corundum-type Lu2S3, under uniaxial strain of -1% in the [11-20] direction
functional: DFT (PBEsol)
mean lateral strain ε_lat: 0.370 %

Al2In4P3Sb3 in P3m1, under uniaxial strain of +1.5% in the [0001] direction
functional: DFT (PBEsol)
mean lateral strain ε_lat: -0.335 %

2H-SiC in P63mc, -1% uniaxial strain along [1-100]
functional: DFT (PBE)
mean lateral strain ε_lat: 0.140 %

V3S4Se2 in P-3m1, under uniaxial strain of +0.5% in the [11-20] direction
functional: PBE+D3(BJ)
mean lateral strain ε_lat: -0.091 %

Co3Ti3GeSi2 in P-62m, under uniaxial strain of +1% in the [1-100] direction
functional: DFT (PBE)
mean lateral strain ε_lat: -0.287 %

defect chalcopyrite CdGa2Te4 in I-4, -0.75% uniaxial strain along [001]
functional: DFT (PBE)
mean lateral strain ε_lat: 0.311 %

TiTa2C3 in P-3m1, under uniaxial strain of -1.5% in the [0001] direction
functional: DFT (PBEsol)
mean lateral strain ε_lat: 0.371 %

MgSiNSb in P3m1, under uniaxial strain of -2% in the [0001] direction
functional: DFT (PBEsol)
mean lateral strain ε_lat: 0.282 %

Hg2ZnS2Se in P3m1, -1% uniaxial strain along [1-100]
functional: DFT (PBE)
mean lateral strain ε_lat: 0.343 %

Co3PdSi4 in R3, +0.5% uniaxial strain along [0001]
functional: DFT (PBE)
mean lateral strain ε_lat: -0.156 %

WTaSe3Te in P3m1, -1.6% uniaxial strain along [11-20]
functional: PBE+D3(BJ)
mean lateral strain ε_lat: 0.395 %

Sr2TiNbO6 in P4/mmm, +1.2% uniaxial strain along [001]
functional: DFT (PBEsol)
mean lateral strain ε_lat: -0.235 %

Nb2TiCN2 in I4mm, under uniaxial strain of -1.6% in the [001] direction
functional: DFT (PBE)
mean lateral strain ε_lat: 0.261 %

Sn2Cu2La in P4/nmm, under uniaxial strain of +1.5% in the [001] direction
functional: DFT (r2SCAN)
mean lateral strain ε_lat: -0.520 %

NiCoRuSi6 in P3m1, under uniaxial strain of -2.25% in the [0001] direction
functional: DFT (PBE)
mean lateral strain ε_lat: 0.764 %

GeSi2 in P3m1, under uniaxial strain of -1% in the [0001] direction
functional: DFT (PBEsol)
mean lateral strain ε_lat: 0.175 %

rutile VO2, under uniaxial strain of -1.5% in the [001] direction
functional: DFT (PBEsol)
mean lateral strain ε_lat: 0.419 %

TaHfVC3 in P-3m1, under uniaxial strain of -1.6% in the [0001] direction
functional: DFT (PBE)
mean lateral strain ε_lat: 0.389 %

TiZrN2 in P4/mmm, under uniaxial strain of -1% in the [001] direction
functional: DFT (PBEsol)
mean lateral strain ε_lat: 0.154 %

ZrCdCSe in P3m1, under uniaxial strain of +2% in the [0001] direction
functional: DFT (PBE)
mean lateral strain ε_lat: -0.239 %

SnZrTi2O8 in I-4, under uniaxial strain of +2.4% in the [001] direction
functional: DFT (PBEsol)
mean lateral strain ε_lat: -0.445 %

Ge3Si3N8 in R-3m, under uniaxial strain of +2.4% in the [0001] direction
functional: DFT (PBEsol)
mean lateral strain ε_lat: -0.250 %

PtHfS2Se2 in P3m1, under uniaxial strain of -1% in the [1-100] direction
functional: r²SCAN+D3(BJ)
mean lateral strain ε_lat: 0.268 %

TiSn3S8 in R-3m, +2% uniaxial strain along [11-20]
functional: DFT (PBEsol)
mean lateral strain ε_lat: -0.480 %

Nb2Ti2HfN5 in R3m, under uniaxial strain of +2% in the [0001] direction
functional: DFT (PBE)
mean lateral strain ε_lat: -0.583 %

MoTa4S8 in P-3m1, under uniaxial strain of +0.75% in the [0001] direction
functional: PBE+D3(BJ)
mean lateral strain ε_lat: -0.034 %

Al6Ni4HfBa in P6/mmm, under uniaxial strain of -2% in the [1-100] direction
functional: DFT (PBEsol)
mean lateral strain ε_lat: 0.616 %

AlGaSc2O6 in P-6m2, under uniaxial strain of -2.25% in the [1-100] direction
functional: DFT (r2SCAN)
mean lateral strain ε_lat: 0.749 %

In2GaAlO6 in P-6m2, +2% uniaxial strain along [0001]
functional: DFT (PBE)
mean lateral strain ε_lat: -0.555 %

low quartz (SiO2), under uniaxial strain of +2% in the [0001] direction
functional: DFT (PBE)
mean lateral strain ε_lat: -0.230 %

MoFeCo2P2 in P-62m, +3% uniaxial strain along [0001]
functional: DFT (PBE)
mean lateral strain ε_lat: -0.784 %

AlIn3P2As2 in R3m, under uniaxial strain of -1.5% in the [1-100] direction
functional: DFT (PBE)
mean lateral strain ε_lat: 0.395 %